Calculated properties

Crystal; Space group; Case; Method; Remark; Result
rhombohedral FrNa2Cu3P2; R-3m, #166; neutral phosphorus-on-copper antisite (P_Cu), 32-atom simulation cell; PBEsol; -; calculated E_LUMO − E_HOMO 0.000 eV
triclinic MgMn2P2O8F2; P-1, #2; neutral vacancy on the manganese sublattice (V_Mn) (site 2 of 2), 30-atom simulation cell; DD-RSH-CAM; -; "calculated E_LUMO − E_HOMO 0.879 eV; M_tot per cell 5 μ_B; largest atomic spin magnetic moment 3.576 μ_B"
orthorhombic Ti3Pt3GeSi2; Imm2, #44; vanadium substituting for titanium (site 1 of 2), 1 of 12 replaced; DD-r2SCANH; -; "calculated E_LUMO − E_HOMO 0.464 eV; M_tot per cell 1 μ_B; largest atomic spin magnetic moment 1.338 μ_B"
K2Cd3SnP4; P1; neutral Cu interstitial, 30-atom cell; PBEsol; -; calculated E_LUMO − E_HOMO 0.000 eV
LaAsS; Pnma; -; HSE06; doubtful: the k-points may have missed a band edge, or a crossing of bands; calculated E_LUMO − E_HOMO 0.081 eV
Zn-kapellasite (H6Cu3ZnO6Cl2); -; neutral vacancy on the oxygen sublattice (V_O), 36-atom simulation cell; GW (G0W0 from r2SCAN); -; calculated E_LUMO − E_HOMO 2.372 eV
rocksalt SnSe; Fm-3m, #225; calcium substituting for tin (Ca_Sn), 1 of 16 replaced; HSE06; -; calculated E_LUMO − E_HOMO 0.000 eV
orthorhombic ordered In0.125Ga0.875Sb; Pmm2, #25; neutral gallium-on-antimony antisite (Ga_Sb) (site 2 of 6), 32-atom simulation cell; PBEsol; -; calculated E_LUMO − E_HOMO 0.000 eV
monoclinic In3Al4As4Sb3; Cm, #8; neutral indium-on-antimony antisite (In_Sb) (site 1 of 3), 42-atom simulation cell; MS0; doubtful: the moment doesn't fit the electron count, so bands are partly filled on this k-mesh; calculated E_LUMO − E_HOMO 0.000 eV
tetragonal Ga2AlN3; P-4m2, #115; carbon substituting for nitrogen (C_N) (site 1 of 3), 1 of 24 replaced; HSE06; -; calculated E_LUMO − E_HOMO 0.000 eV
monoclinic ordered In0.25Ga0.75Sb; Pm, #6; neutral antimony-on-indium antisite (Sb_In), 32-atom simulation cell; r2SCAN; -; calculated E_LUMO − E_HOMO 0.000 eV
monoclinic NaH4AsO5; P21/m, #11; nitrogen substituting for oxygen (N_O) (next to 1 As and 3 H), 10% N-doped; HSE06; -; "calculated E_LUMO − E_HOMO 2.452 eV; M_tot per cell 1 μ_B; largest atomic spin magnetic moment 0.577 μ_B"
HfV2O7; Pa-3; Ge substituting for O (next to 2 V), 1 in 28; DD-r2SCANH; -; "calculated E_LUMO − E_HOMO 2.384 eV; M_tot per cell 2 μ_B"
tetradymite-type Sb2SeTe2; R-3m; Ge substituting for Se, 1 in 7; rVV10; -; calculated E_LUMO − E_HOMO 0.000 eV
monoclinic W3MoS5Te3; Pm, #6; -; LDA; -; calculated E_LUMO − E_HOMO 0.115 eV
WMoS2Te2; P-3m1; Br substituting for Te (site 2 of 2), 25% Br; optB86b-vdW; -; calculated E_LUMO − E_HOMO 0.000 eV